a Si dangling bond (backed by three C) with added NH2 near the interface of SiO2 on the polar faces of 4H-SiC (model 3) (interface 1 (SiO<sub>2</sub> on the silicon face, (0001), of 4H-SiC), 0.7 Å into the 4H-SiC) was studied in HISS (remark: one site in one model; the site was built around H, so may be tight; a lower structure may be missing; its depth differs with its charge; not checked against measurements), where its passivation reaction energy (negative if exothermic) exchanging atoms with N2 molecules and H2 molecules (Fermi level at mid-gap of 4H-SiC) equals -3.17 eV and its passivation reaction energy (negative if exothermic) from NH<sub>3</sub>, releasing 1/2 H<sub>2</sub>, Fermi level at mid-gap of 4H-SiC equals -1.94 eV.

a Ga dangling bond (backed by three N) with added NH2 near the interface of HfO2 on GaN(0001) (0.7 Å from the HfO<sub>2</sub>/Ga-face GaN(0001) interface (interface 1), on the GaN side) was studied in HISS (remark: one site in one model; the site was built around H, so may be tight; a lower structure may be missing; the passivant also bonds to other atoms; its depth differs with its charge; not checked against measurements), where its passivation reaction energy (negative = exothermic) with N<sub>2</sub> and H<sub>2</sub> molecules as reservoirs, E<sub>F</sub> at mid-gap of GaN equals -1.72 eV and its passivation energy using NH<sub>3</sub>, liberating 1/2 H<sub>2</sub>, negative when exothermic, with E<sub>F</sub> at gap centre of GaN equals -0.49 eV.

Within HISS, a Si dangling bond (backed by three C) with added NH2 near the interface of Al2O3 on 4H-SiC(0001) (interface 1 (Al<sub>2</sub>O<sub>3</sub> on the silicon face, (0001), of 4H-SiC), 0.9 Å into the 4H-SiC) (remark: one site in one model; the site was built around H, so may be tight; a lower structure may be missing; the passivant also bonds to other atoms; its depth differs with its charge; not checked against measurements) is found to have a passivation reaction energy (negative if exothermic) exchanging atoms with N2 molecules and H2 molecules (Fermi level at mid-gap of 4H-SiC) of -2.39 eV and a passivation reaction energy (negative if exothermic) from NH<sub>3</sub>, releasing 1/2 H<sub>2</sub>, Fermi level at mid-gap of 4H-SiC of -1.17 eV.